bare TiN(100), reaction [C6H6N]* + Ru(EtCp)2 → EtCp* + [C6H6N]Ru(EtCp)* (Ru(EtCp)2 = bis(ethylcyclopentadienyl)ruthenium) at a full inhibitor layer of aniline (bound by aniline → C6H6N* + ½ H2; 4.5 per nm²), less one molecule per cell,, 1.78 nm² cell
functional: r²SCAN+rVV10
remark: not checked against measurements; a lower path may exist; from a constrained structure, not a true saddle
E<sub>TS</sub> relative to the separated reactants: 4.18 eV

amorphous SiO<sub>2</sub> surface with 1.4 free OH/nm², etch step (*O)SiF3 + HF(g) + H2O(g) → *OH + H2O(g) + SiF4(g) (HF breaking the last Si-O back bond, with H2O as the proton's relay; once the site has reacted with 2 HF), four-coordinate Si site, Si-F = 1.56/1.57/1.58 Å and Si-O = 1.59 Å in the initial state, 1.59 Å bond dissociates, 1.45 nm² periodic cell
functional: HSE06-D3(BJ)//r²SCAN+rVV10
remark: r2SCAN+rVV10 missed its lab check on barriers; a higher saddle may lie on the way; one patch of a glass that a learned potential made; one site of one small amorphous model; the saddle covers only a later part of the step; the surface is metastable, as it has a lower form
TS energy relative to isolated reactants: -0.46 eV

bare W(110), reaction MeSO3H → CH3O3S* + H* (by C-H scission; MeSO3H = methanesulfonic acid), 1.13 nm² cell
functional: optB88-vdW//r²SCAN+rVV10
remark: r2SCAN+rVV10 missed its lab check on barriers; a lower path may exist
E<sub>TS</sub> relative to the separated reactants: -0.36 eV

bare cubic TaN(100), distorted, reaction HfI4 → HfI3* + I*, surface cell area 1.54 nm²
functional: rev-vdW-DF2//r²SCAN+rVV10
remark: r2SCAN+rVV10 missed its lab check on barriers; a structure isn't fully relaxed; its electronic state is in doubt; the ideal slab's distortion is peculiar to this cell
E<sub>TS</sub> relative to the separated reactants: -3.34 eV

amorphous Al<sub>2</sub>O<sub>3</sub> surface with an OH density of 7.2 nm⁻², reaction O-H* + Mo(PhEt)2 → O-Mo(PhEt)(PhEt·H)* (Mo(PhEt)2 = bis(ethylbenzene)molybdenum) at a full inhibitor layer of aniline (bound by aniline + OH* → C6H6N* + H2O; 4.5 per nm²), surface cell area 1.11 nm²
functional: optB88-vdW//r²SCAN+rVV10
remark: not checked against measurements; a structure isn't fully relaxed; a surface atom is drawn up, over an unknown barrier; from a constrained structure, not a true saddle; one patch of a glass that a learned potential made; the slab has a lower form
E<sub>TS</sub> relative to the separated reactants: 8.53 eV
ΔE‡ shift of the TS level by the inhibitor (inhibited − uninhibited, best site on each): 8.50 eV

hydrogen-free silicon oxycarbide glass with 9 atomic percent carbon (simulated as Si<sub>42</sub>C<sub>10</sub>O<sub>64</sub>), reaction Si-O + HCl → Si-Cl + H-O of one molecule with one Si-O bond, lowest value found among bonds of this type
functional: r²SCAN+rVV10
remark: barely checked against measurements; the glass is a bond-switching model; probably about 0.2 eV too low, to judge by coupled cluster on molecules
ΔE‡ (relative to the separated gas molecule and glass): 0.11 eV

amorphous Si3N4 with 4.3 NH2 and 4.3 NH per nm², reaction N-H* + Ru(EtCp)2 → N-Ru(EtCp)* + EtCpH (Ru(EtCp)2 = bis(ethylcyclopentadienyl)ruthenium) at a full inhibitor layer of 1,2,4-triazole (bound by triazole + NH2* → C2H2N3* + NH3; 3.4 per nm²), 1.16 nm² cell
functional: optB88-vdW//r²SCAN+rVV10
remark: not checked against measurements; its edge-sharing tetrahedra may be unusually reactive; one patch of a glass that a learned potential made; the slab has a lower form
E<sub>TS</sub> relative to the separated reactants: 2.07 eV
activation barrier from the adsorbed state: 3.16 eV
ΔE‡ shift of the TS level by the inhibitor (inhibited − uninhibited, best site on each): 0.77 eV
ΔE<sub>r</sub> for forming the adsorbed products from the non-interacting reactants: 0.83 eV
reaction energy from the separated reactants to the separated products: 1.81 eV

bare Ru(0001), reaction Hf(MeCp)2Me(OMe) → C14H19HfO* + H* (by C-H scission; Hf(MeCp)2Me(OMe) = methoxo(methyl)bis(methylcyclopentadienyl)hafnium) at a full inhibitor layer of 3-hexyne (bound by hexyne → C6H9* + ½ H2; 3.2 per nm²), 1.57 nm² cell
functional: rev-vdW-DF2//r²SCAN+rVV10
remark: not checked against measurements
E<sub>TS</sub> relative to the separated reactants: 1.58 eV
activation barrier from the adsorbed state: 2.22 eV
ΔE‡ shift of the TS level by the inhibitor (inhibited − uninhibited, best site on each): 3.30 eV